First-principles data

- zinc-blende GeSi, Cr_Si: r²SCAN nearest-neighbor Cr-Ge distance (charge state 0) 2.43 Å, off-center displacement of Cr (charge state 0) 0.14 Å, nearest-neighbor Cr-Ge distance (charge state -1) 2.42 Å, off-center displacement of Cr (charge state -1) 0.04 Å
- α-germanium, Cr_Ge: r²SCAN nearest-neighbor Cr-Ge distance (charge state 0) 2.44 Å, off-center displacement of Cr (charge state 0) 0.14 Å, nearest-neighbor Cr-Ge distance (charge state -1) 2.42 Å, off-center displacement of Cr (charge state -1) 0.02 Å